Calculated properties

Crystal, Space group, Theory, ΔE_coh (AFQMC − DFT) [eV per atom]
BeAl2As2Te, "P3m1, no. 156", AFQMC on cohesion (against r2SCAN+rVV10), -0.15
Be4AlO4N, "P3m1, no. 156", AFQMC on cohesion (against r2SCAN), -0.10
Ag2BeSiO4, "I-4, no. 82", AFQMC on cohesion (against r2SCAN), -0.03
Na2BaSiO4, "I-42m, no. 121", AFQMC on cohesion (against r2SCAN), -0.01
Zn2GaAsN4, I-42m, AFQMC on cohesion (against r2SCAN), 0.08
SiOF2, Ama2, AFQMC on cohesion (against r2SCAN), -0.01
Li4Hg2O3, "C2/m, no. 12", AFQMC on cohesion (against r2SCAN), 0.01
zinc-blende InP, -, AFQMC on cohesion (against r2SCAN+rVV10), -0.07